DFT results

HSE06 ΔSCF on r2SCAN+rVV10 geometries run on bare amorphous Al2O3 substrate, Cl atom (in Cl3Hf; bonded to Hf; Cl-Hf 2.30 Å) of reacted HfCl4 (split into Cl3Hf (on Al and O) and Cl (on Al)), surface coverage 0.90 nm⁻² (remark: its lab check passed, but had no case like this; one small patch, and a learned potential made the glass; other products may be lower) finished: core-level Cl 2p3/2 binding energy (from the vacuum level of the adsorbate-free surface, calibrated to one measured line) = 205.48 eV
HSE06 ΔSCF on r2SCAN+rVV10 geometries run on p(2×2) asymmetric-dimer phase of clean Si0.5Ge0.5(100), Cl atom (bonded to Si of the surface) of reacted HCl (split into Cl (on Si) and H (on Ge)), surface coverage 0.82 nm⁻² (remark: one random arrangement of the alloy; other products may be lower) finished: core-level Cl 2p3/2 binding energy (from the vacuum level of the adsorbate-free surface, calibrated to one measured line) = 203.81 eV
PBEsol ΔSCF on r2SCAN+rVV10 geometries run on adsorbate-free Ru(0001), Cl atom (in Cl3Mo; bonded to Mo, and to Ru of the surface; Cl-Mo 2.36 Å, Cl-surface Ru 2.57 Å) of the adsorbed product of the step MoCl4* → MoCl3* + Cl* (earlier: MoCl5 dissociates at its bond to Cl), surface coverage 0.99 nm⁻² (remark: its lab check passed, but had no case like this; the product may have lower forms) finished: core-level Cl 2p3/2 binding energy (from the Fermi level, calibrated to one measured line) = 198.82 eV
PBEsol ΔSCF on r2SCAN+rVV10 geometries run on bare RuAl(110) surface, Cl atom (bonded to Mo, and to Ru of the surface) of intact adsorbed MoOCl4, surface coverage 1.00 nm⁻² (remark: its lab check passed, but had no case like this; at best metastable, as a reacted form is lower) finished: core-level Cl 2p3/2 binding energy (from the Fermi level, calibrated to one measured line) = 198.46 eV
HSE06 ΔSCF on r2SCAN+rVV10 geometries run on bare amorphous InGaZnO4 substrate, Cl atom (bonded to Mo, and to Zn of the surface) of intact adsorbed MoO2Cl2, surface coverage 0.86 nm⁻² (remark: its lab check passed, but had no case like this; one small patch, and a learned potential made the glass; partly dissociated, with a bond stretched by over 18%; at best metastable, as a reacted form is lower) finished: core-level Cl 2p3/2 binding energy (from the vacuum level of the adsorbate-free surface, calibrated to one measured line) = 205.47 eV
PBEsol ΔSCF on r2SCAN+rVV10 geometries run on bare Ir(111), Cl atom (in Cl2Si; bonded to Si) of reacted SiHCl3 (split into Cl2Si (on Ir), H (on Ir) and Cl (on Ir)), coverage 0.98 per nm² (remark: its lab check passed, but had no case like this; other products may be lower) finished: core-level Cl 2p3/2 binding energy (from the Fermi level, calibrated to one measured line) = 199.08 eV
PBEsol ΔSCF on r2SCAN+rVV10 geometries run on AlN(0001) with 0.75 ML NH2 and 0.25 ML NH3 together capping every top Al atom, Cl atom (bonded to Zr; accepting an H bond from N; one of 4 alike) of intact adsorbed ZrCl4, surface coverage 1.00 nm⁻² (remark: its lab check passed, but had no case like this; the slab has an unscreened polarization field; the slab's own field lowers the top's lines by roughly 0.55 eV against the substrate's) finished: core-level Cl 2p3/2 binding energy (from the vacuum level of the adsorbate-free surface, calibrated to one measured line) = 201.62 eV
RPBE ΔSCF on r2SCAN+rVV10 geometries run on pristine (001) facet of C54-type TiSi2, Cl atom (in Cl2HSi; bonded to Si, and to Ti of the surface; one of 2 alike) of reacted SiHCl3 (split into Cl2HSi (on Si and Ti) and Cl (on Ti)), surface coverage 0.64 nm⁻² (remark: its lab check passed, but had no case like this; the thin slab distorts; the surface is metastable, as it has a lower form; other products may be lower) finished: core-level Cl 2p3/2 binding energy (from the Fermi level, calibrated to one measured line) = 200.14 eV
PBEsol ΔSCF on r2SCAN+rVV10 geometries run on Y2O3(111) (bixbyite, hydroxylated, bridging OH: 3.1 nm⁻²), Cl atom (in Cl3Hf; bonded to Hf, and to Y of the surface) of the adsorbed product of the step O-H* + HfCl4 → O-HfCl3* + HCl, surface coverage 0.52 nm⁻² (remark: its lab check passed, but had no case like this; the product may have lower forms) finished: core-level Cl 2p3/2 binding energy (from the vacuum level of the adsorbate-free surface, calibrated to one measured line) = 202.83 eV
PBEsol ΔSCF on r2SCAN+rVV10 geometries run on bare TiN(100) surface, Cl atom (in C3H7Cl2Si; bonded to Si, and to Ti of the surface; one of 2 alike) of reacted Si(nPr)Cl3 (split into C3H7Cl2Si (on Ti) and Cl (on Ti)), surface coverage 0.86 nm⁻² (remark: its lab check passed, but had no case like this; other products may be lower) finished: core-level Cl 2p3/2 binding energy (from the Fermi level, calibrated to one measured line) = 199.73 eV
PBEsol ΔSCF on r2SCAN+rVV10 geometries run on Si(100)-(2×1), with one OH and one H on each dimer, and every OH on the same side of the row, Cl atom (bonded to Si of the surface) of reacted ClF3 (split into Cl (on Si) and 3 × F (on Si)), coverage 0.85 per nm² (remark: other products may be lower) finished: core-level Cl 2p3/2 binding energy (from the vacuum level of the adsorbate-free surface, calibrated to one measured line) = 204.17 eV
r2SCAN ΔSCF on r2SCAN+rVV10 geometries run on bare NiSi(010), in the setting Pnma, whose b is the shortest axis, Cl atom (in Cl3Ta; bonded to Ta) of reacted TaCl5 (split into Cl3Ta (on Ni and Si) and 2 × Cl (on Si)), coverage 0.89 per nm² (remark: its lab check passed, but had no case like this; the thin slab distorts; the surface is metastable, as it has a lower form; other products may be lower) finished: core-level Cl 2p3/2 binding energy (from the Fermi level, calibrated to one measured line) = 198.76 eV
r2SCAN ΔSCF on r2SCAN+rVV10 geometries run on hydroxylated monoclinic HfO2(-111), with 2.3 terminal OH and 2.3 bridging OH per nm², Cl atom (in C3H7Cl2Si; bonded to Si, and to Hf of the surface; one of 2 alike) of the adsorbed product of the step O-H* + Si(nPr)Cl3 → O-Si(nPr)Cl2* + HCl, coverage 0.76 per nm² (remark: its lab check passed, but had no case like this; the product may have lower forms) finished: core-level Cl 2p3/2 binding energy (from the vacuum level of the adsorbate-free surface, calibrated to one measured line) = 204.00 eV
RPBE ΔSCF on r2SCAN+rVV10 geometries run on adsorbate-free Cu(111), Cl atom (bonded to 3 Cu of the surface) of reacted Si2Cl6 (split into Cl5Si2 (on Cu) and Cl (on Cu)), surface coverage 1.14 nm⁻² (remark: its lab check passed, but had no case like this; other products may be lower) finished: core-level Cl 2p3/2 binding energy (from the Fermi level, calibrated to one measured line) = 198.34 eV
RPBE ΔSCF on r2SCAN+rVV10 geometries run on bare CoSi2(111), ending in a Si-Co-Si trilayer, Cl atom (in Cl3Hf; bonded to Hf) of reacted HfCl4 (split into Cl3Hf (on Co and Si) and Cl (on Co and Si)), coverage 0.91 per nm² (remark: its lab check passed, but had no case like this; other products may be lower) finished: core-level Cl 2p3/2 binding energy (from the Fermi level, calibrated to one measured line) = 198.34 eV
PBEsol ΔSCF on r2SCAN+rVV10 geometries run on adsorbate-free Al(111), Cl atom (in Cl2MoO; bonded to Mo, and to Al of the surface) of the adsorbed product of the step MoO2Cl2 → MoOCl2* + O*, surface coverage 0.91 nm⁻² (remark: its lab check passed, but had no case like this; the product may have lower forms) finished: core-level Cl 2p3/2 binding energy (from the Fermi level, calibrated to one measured line) = 198.86 eV
HSE06 ΔSCF on r2SCAN+rVV10 geometries run on dehydrated amorphous SiO2 surface exposing strained silicon atoms and bearing 1.4 free OH groups per square nanometer, Cl atom (bonded to Al, and to Si of the surface) of intact adsorbed AlMe2Cl, surface coverage 0.69 nm⁻² (remark: its lab check passed, but had no case like this; one small patch, and a learned potential made the glass; the surface is metastable, as it has a lower form; at best metastable, as a reacted form is lower) finished: core-level Cl 2p3/2 binding energy (from the vacuum level of the adsorbate-free surface, calibrated to one measured line) = 206.46 eV
r2SCAN ΔSCF on r2SCAN+rVV10 geometries run on adsorbate-free Rh(111), Cl atom (bonded to 3 Rh of the surface) of reacted AlCl3 (split into AlCl2 (on Rh) and Cl (on Rh)), surface coverage 1.01 nm⁻² (remark: its lab check passed, but had no case like this; other products may be lower) finished: core-level Cl 2p3/2 binding energy (from the Fermi level, calibrated to one measured line) = 198.74 eV
r2SCAN ΔSCF on r2SCAN+rVV10 geometries run on adsorbate-free Mo(110), Cl atom (bonded to 3 Mo of the surface; one of 2 alike) of reacted TiCl4 (split into Cl2Ti (on Mo) and 2 × Cl (on Mo)), surface coverage 0.89 nm⁻² (remark: its lab check passed, but had no case like this; other products may be lower) finished: core-level Cl 2p3/2 binding energy (from the Fermi level, calibrated to one measured line) = 199.48 eV
RPBE ΔSCF on r2SCAN+rVV10 geometries run on adsorbate-free Pt(111), Cl atom (in Cl3Hf; bonded to Hf; one of 2 alike) of the adsorbed product of the step HfCl4 → HfCl3* + Cl*, surface coverage 0.94 nm⁻² (remark: its lab check passed, but had no case like this; the program warned about the relaxation's electronic state; the product may have lower forms) finished: core-level Cl 2p3/2 binding energy (from the Fermi level, calibrated to one measured line) = 198.02 eV
PBEsol ΔSCF on r2SCAN+rVV10 geometries run on adsorbate-free W(110), Cl atom (in Cl2HSi; bonded to Si, and to W of the surface) of reacted SiHCl3 (split into Cl2HSi (on W) and Cl (on W)), surface coverage 0.88 nm⁻² (remark: its lab check passed, but had no case like this; other products may be lower) finished: core-level Cl 2p3/2 binding energy (from the Fermi level, calibrated to one measured line) = 198.77 eV
r2SCAN ΔSCF on r2SCAN+rVV10 geometries run on bare m-ZrO2(-111) surface, Cl atom (bonded to 2 Zr of the surface; one of 2 alike) of the adsorbed product of the step HfCl3* → HfCl2* + Cl* (earlier: HfCl4 dissociates at its bond to Cl), surface coverage 0.75 nm⁻² (remark: its lab check passed, but had no case like this; the product may have lower forms) finished: core-level Cl 2p3/2 binding energy (from the vacuum level of the adsorbate-free surface, calibrated to one measured line) = 203.17 eV
PBEsol ΔSCF on r2SCAN+rVV10 geometries run on bare Co(0001), Cl atom (bonded to Hf, and to 2 Co of the surface; one of 2 alike) of intact adsorbed HfCl4, coverage 1.19 per nm² (remark: its lab check passed, but had no case like this) finished: core-level Cl 2p3/2 binding energy (from the Fermi level, calibrated to one measured line) = 198.92 eV
HSE06 ΔSCF on r2SCAN+rVV10 geometries run on (0001)-oriented β-Si3N4 with surface concentrations of 6.0 × 10¹⁴ NH2/cm² and 6.0 × 10¹⁴ NH/cm², Cl atom (bonded to Si; one of 2 alike) of intact adsorbed SiCl4, surface coverage 0.67 nm⁻² (remark: its lab check passed, but had no case like this) finished: core-level Cl 2p3/2 binding energy (from the vacuum level of the adsorbate-free surface, calibrated to one measured line) = 203.59 eV